Within BEEF-vdW, hexagonal Zr<sub>6</sub>SiAs<sub>2</sub> (P-62m, No. 189) is found to have a V/N of 20 A^3/atom.

rhombohedral AuAg<sub>6</sub> (R-3m, No. 166) (at 10 GPa) was studied in DFT (r2SCAN), where its V/N equals 16 A^3/atom.

Within DFT (r2SCAN), orthorhombic Ga<sub>2</sub>Sn<sub>4</sub>BiAs (Aem2, No. 39) (+2.4% biaxial strain in the (001) plane) is found to have a V/N of 32 A^3/atom.

Within PET-OMat-S (machine-learned potential), rhombohedral Mg<sub>2</sub>Fe<sub>3</sub>Ga (R-3m, No. 166) is found to have a V/N of 15 A^3/atom.

Within N12, cubic V<sub>2</sub>Ti<sub>2</sub>O<sub>7</sub> (Fd-3m, No. 227) is found to have a V/N of 10 A^3/atom.

Within SevenNet-l3i5 (machine-learned potential), Na2AlBSe4 (I-4) is found to have a V/N of 24 A^3/atom.

L12 FePd<sub>3</sub> (-0.8% uniaxial strain along [110]) was studied in DFT (PBEsol), where its V/N equals 14 A^3/atom.

tetragonal MgC<sub>2</sub> (P4<sub>2</sub>/mnm, No. 136) was studied in hybrid DFT (HSE06), where its V/N equals 13 A^3/atom.